Computed values

Q: What does GGA-PBE give for a Sn substitutional on Bi (SnBi) in half-Heusler MgCuBi (1/8 substitution)?
A: The density of states N(E) averaged over approximately EF ± 0.4 eV is 0.217 states/eV per atom.

Q: What does HSE06@PBE give for Al1 Ga1 O6 Te1(100) surface (P-421m) (6.9 Å thin film)?
A: The calculated min. direct gap is 2.805 eV.

Q: What does r²SCAN give for a Pb substitutional on Ga (PbGa) (site 1 of 2) in Al1 Ga2 In3 P6 (P3m1) (1/6 substitution) (remark: doubtful)?
A: The total magnetic moment per cell is 0.250 Bohr magnetons and the max. atomic spin moment ms is 0.031 Bohr magnetons.

Q: What does GGA-PBEsol give for Hf2 O12 Sr4 Ti1 Zr1 (P4/m)?
A: The highest Γ-point phonon frequency of the simulation cell is 837.1 cm⁻¹.

Q: What does HSE06@PBE give for Hg1 S2 Se1 Zn2 (Imm2)?
A: The calculated min. direct gap is 1.563 eV.

Task: estimate the GGA-PBE result for a neutral Mn monovacancy (VMn) in L12 MnPt3 (32 atoms/cell).
Answer: density of states N(E) averaged over approximately EF ± 0.4 eV 0.889 states/eV per atom, spin polarization near EF 24.50 %, total magnetic moment per cell 28.8 Bohr magnetons and max. atomic spin moment ms 3.838 Bohr magnetons

Task: estimate the WC result for rocksalt MgS(001) surface (Fm-3m) (15.5 Å thin film).
Answer: ionization energy 5.47 eV

Q: What does r2SCAN+SOC give for a two-dimensional crystal of Se4 Ti1 Zr1 (P2/m) (thickness of 3 layers)?
A: The electron work function is 5.51 eV.

Task: estimate the GGA-PBEsol result for Cs1 K1 S1(110) surface (F-43m) (5.5 Å thin film).
Answer: average nearest-neighbor distance 3.122 angstrom, film thickness t from the outermost nuclear positions 3.507 angstrom and minimum interatomic distance 3.019 angstrom

Task: estimate the LDA result for B2 CsCl(110) surface (11.2 Å thin film).
Answer: E_vac − E_CBM 1.12 eV

Task: estimate the GGA-PBEsol result for Al2 As1 In1 N2(11-20) surface (P3m1) (8.7 Å thin film).
Answer: electron work function 4.40 eV

Q: What does GGA-PBEsol give for Li1 Sn1 Sr1 (P63/mmc)?
A: The a is 5.057 angstrom, the unit cell dimension c is 14.80 angstrom, the density is 4.320 g/cm3, the average nearest-neighbor distance is 3.085 angstrom and the Sn–neighbour distance averaged over the 3 closest atoms is 2.929 angstrom.

Q: What does r²SCAN give for the (0001) surface of hcp Ag (P63/mmc) (9.5 Å film)?
A: The density of states N(E) averaged over approximately EF ± 0.2 eV is 0.287 states/eV per atom.

Task: estimate the r²SCAN result for Bi2 Ge1 Se4 (R3m) (remark: doubtful: it includes the strain energy of another functional's geometry).
Answer: formation energy -0.33 eV/atom

Q: What does GGA-PBE give for neutral Li in an interstitial position (Li_i) in Al1 Ba3 Nb1 O7 (I4mm) (24 atoms/cell) (remark: doubtful)?
A: The total magnetic moment per cell is 0.120 Bohr magnetons and the max. atomic spin moment ms is 0.043 Bohr magnetons.

Q: What does GGA-PBEsol give for ScInO3 (R3c)?
A: The effective mass of electrons is 0.39 mₑ.

Q: What does GGA-PBE give for Cu1 Ru2 Ti1(110) surface (P4/mmm) (4.3 Å thin film) (remark: doubtful: it includes the strain energy of another functional's geometry)?
A: The γ_surf is 1.97 J m⁻².

Task: estimate the PET-MAD-S 1.6 (machine-learned potential) result for the (10-10) surface of W2MoN3 (P-62m) (17.2 Å film).
Answer: γ_surf 2.19 J m⁻²

Q: What does GGA-PBE give for a Sn substitutional on Ge (SnGe) in a sheet of Al2 Ge1 I2 Pb1 (1/4 substitution) (remark: doubtful)?
A: The electron work function is 3.97 eV.

Task: estimate the revPBE result for Li(001) surface (Fm-3m) (15.1 Å thin film).
Answer: γ_surf 0.45 J m⁻²

Q: What does GGA-PBEsol give for Hg4 Mg1 Te5 (I-4m2)?
A: The a is 4.612 angstrom and the unit cell dimension c is 32.30 angstrom.

Task: estimate the GGA-PBEsol result for Hf2 N2 O1(100) surface (C2/m) (4.4 Å thin film).
Answer: γ_surf 1.99 J m⁻²

Q: What does MACE-MPA-0 (machine-learned potential) give for LaBiS3 (P3m1)?
A: The volume is 26.3 Å^3/atom.

Q: What does SevenNet-l3i5 (machine-learned potential) give for Al1 F6 K2 Na1(110) surface (Fm-3m) (8.6 Å thin film)?
A: The γ_surf is 0.50 J m⁻².